Computed values

| Compound | Symmetry | Method | Remark | Result | experiment |
|---|---|---|---|---|---|
| bismuth protactinium telluride (BiPa4Te3) | #229 | r2SCAN meta-GGA | - | volume per atom 28.0 Å³/atom | - |
| scheelite-type TlReO4 | - | DFT (PBE) | - | volumetric mass density 6.33 g cm⁻³; ΔE vs. competing phases -271 meV atom⁻¹; atomization energy per atom 5.32 eV atom⁻¹ | TlReO4 (phase not stated): density = 6.89 g/cm³ |
| Rb2KSc(BO3)2 | #164 | r2SCAN meta-GGA | - | formation energy -2.63 eV atom⁻¹ | - |
| cobalt boride (CoB) | #63 | r2SCAN meta-GGA | - | volumetric mass density 7.60 g cm⁻³; ΔE vs. competing phases 20 meV atom⁻¹; atomization energy per atom 5.73 eV atom⁻¹; density of states at the Fermi level 0.31 per eV per atom | CoB (Pnma): density = 7.25 g/cm³ (291 K) |
| Ti2Co2GeSb | #122 | DFT (PBE) | - | magnetization M 0.00 μ_B/atom | - |
| thorium uranium osmium boride (ThUOs6B2) | #225 | r2SCAN meta-GGA | - | volume per atom 15.1 Å³/atom | - |
| potassium niobium tungsten selenide (KNbW2Se6) | #189 | r2SCAN+rVV10 | - | volume per atom 25.0 Å³/atom | - |
| Ca2Tb3Si3 | P63/mcm | DFT (PBEsol) | - | volumetric mass density 5.39 g cm⁻³; density of states at the Fermi level 0.56 per eV per atom | - |
| barium yttrium iron oxide (BaYFeO4) | #62 | r2SCAN+U | the magnetic order is undecided | maximum atomic magnetic moment μ_max 3.89 μ_B; saturation magnetic polarisation Js 0.00 T; E(lowest non-FM order) − E(FM) -159 meV per magnetic atom | - |
| Ni2TeI | #99 | r2SCAN meta-GGA | - | volume per atom 23.8 Å³/atom | - |
| AgTiF6 | P21/c | r2SCAN meta-GGA | - | computed band gap Eg 0.00 eV | - |
| Ba2NH | #166 | HSE06 hybrid DFT | - | computed Eg^dir 2.22 eV | - |
| lithium barium silver sulfide (LiBa2Ag3S4) | #8 | r2SCAN+rVV10 | - | volumetric mass density 5.58 g cm⁻³; atomization energy per atom 4.04 eV atom⁻¹ | - |
| Ta2W3C4 | P63/mmc | r2SCAN meta-GGA | - | formation energy -0.28 eV atom⁻¹ | - |
| manganese palladium oxide (Mn3PdO8) | #166 | r2SCAN+U+rVV10 | the magnetic order is undecided | magnetization M 0.75 μ_B/atom | - |
| thulium iridium boride (TmIr3B2) | #191 | r2SCAN meta-GGA | - | formation energy -0.77 eV atom⁻¹ | - |
| barium palladium sulfide (BaPd2S4) | #11 | r2SCAN+rVV10 | - | volume per atom 22.0 Å³/atom | - |
| Ba2FeTeO6 | #139 | r2SCAN+U | - | volume per atom 13.8 Å³/atom | - |
| KSO4 | #2 | r2SCAN+rVV10 | - | shear modulus 13 GPa; elastic modulus 34 GPa | - |
| intermetallic HfHg | #129 | r2SCAN meta-GGA | - | volume per atom 21.4 Å³/atom | - |
| nickel cobalt iron oxide (NiCo3Fe2O8) | #12 | r2SCAN meta-GGA | - | computed band gap Eg 0.51 eV | - |
| KBiTi2O6 | Pmm2 | r2SCAN meta-GGA | - | magnetization M 0.00 μ_B/atom | - |
| intermetallic KZnBi | #194 | HSE06 hybrid DFT | - | volume per atom 34.1 Å³/atom | - |
| PdSiBr7 | #2 | r2SCAN+rVV10 | the magnetic order is undecided | magnetization M 0.11 μ_B/atom | - |